Calculated properties

compound, space group, functional, bulk modulus [GPa]
Ca5S4Se, C2/m, LDA, 64